Simulation summary

* bare Ta(110), ordered monolayer of the alcohol C18H38O (R-OH → RO* + ½ H2, R = octadecyl), 4.35 molecules per nm², 1 per cell: rev-vdW-DF2 (remark: not checked against measurements) grafting energy per molecule from the vapour onto the ungrafted surface (favourable when negative) -3.60 eV, areal reaction energy ΔE/A (uncoated surface and gas as reference, ΔE < 0 favorable) -15.6 eV/nm², bare-surface work function Φ0 5.04 eV
* the gas-phase ligand exchange Rh(hfac)(CO)2 + SiH2Cl2 → RhCl(CO)2 + SiH2ClOC(CF3)(CHC(CF3)(O)), hfac: hexafluoroacetylacetonate: ωB97X-D3(BJ) entropy of reaction at 298 K and 1 bar 35.7 J/(mol K), ZPE contribution to the enthalpy of reaction -1.1 kJ mol⁻¹
* [Ru(C6H18N4)(H2O)2]³⁺ complex in water, octahedral, doublet, ligand bound by 4 amine N; ligand, in any protonation state: triethylenetetramine: ωB97M-V/SMD//B3LYP-D4 with no outer waters ε_HOMO -10.198 eV, LUMO eigenvalue (state may have diffuse character) -1.375 eV, ΔG_solv (implicit solvent) -1698.4 kJ mol⁻¹, dipole moment about the center of mass 3.31 D
* hydroxylated wurtzite ZnO(0001) (5.6 bridging OH/nm²), surface Zn atom (bonded to 3 O, and to N of the adsorbate; 1.2 Å below the adsorbate-free surface's top heavy atom) beside the adsorbed product of the step O-H* + SnMe(NMe2)3 → O-SnMe(NMe2)2* + HNMe2, coverage 0.92 per nm²: r2SCAN ΔSCF on r2SCAN+rVV10 geometries (remark: its lab check passed, but had no case like this; the slab has an unscreened polarization field; the slab's own field lowers the top's lines by roughly 0.2 eV against the substrate's; the product may have lower forms) Zn 2p3/2 binding energy shift relative to the substrate peak 0.09 eV, Zn 2p3/2 initial-state shift vs. the substrate line 0.08 eV